DFT results

dielectric-dependent PBE0 run on a-LaLuO₃/4H-SiC interface (remark: a learned potential made the glass) finished: calculated gate dielectric bandgap = 5.33 eV
dielectric-dependent PBE0 run on amorphous Al0.7Ti0.3O1N0.43 on GaN (remark: a learned potential made the glass) finished: calculated gate dielectric bandgap = 4.45 eV
dielectric-dependent PBE0 run on amorphous AlBO3 on GaN (remark: a learned potential made the glass) finished: calculated gate dielectric bandgap = 8.48 eV
dielectric-dependent PBE0 run on amorphous P2Ti2O9 on 4H-SiC (remark: a learned potential made the glass) finished: calculated gate dielectric bandgap = 6.03 eV
dielectric-dependent PBE0 run on a-AlO₀.₃₃N₀.₇₈/GaN interface (remark: a learned potential made the glass) finished: calculated gate dielectric bandgap = 4.36 eV
dielectric-dependent PBE0 run on a-BYO₃/GaN interface (remark: a learned potential made the glass) finished: calculated gate dielectric bandgap = 7.20 eV
dielectric-dependent PBE0 run on a-SiTiO₄/GaN interface (remark: a learned potential made the glass) finished: calculated gate dielectric bandgap = 6.58 eV
dielectric-dependent PBE0 run on a-Mg₀.₅Si₀.₅O₀.₉₁N₀.₃₉/4H-SiC interface (remark: a learned potential made the glass) finished: calculated gate dielectric bandgap = 5.69 eV
dielectric-dependent PBE0 run on a-Ti₀.₉Y₀.₁O₁.₉₅/4H-SiC interface (remark: a learned potential made the glass) finished: calculated gate dielectric bandgap = 4.66 eV
dielectric-dependent PBE0 run on amorphous TiZrO4 on 4H-SiC (remark: a learned potential made the glass) finished: calculated gate dielectric bandgap = 5.04 eV
dielectric-dependent PBE0 run on a-BaTiO₃/4H-SiC interface (remark: a learned potential made the glass) finished: calculated gate dielectric bandgap = 5.89 eV
dielectric-dependent PBE0 run on a-Si₀.₉B₀.₁O₁.₉₅/GaN interface (remark: a learned potential made the glass) finished: calculated gate dielectric bandgap = 10.0 eV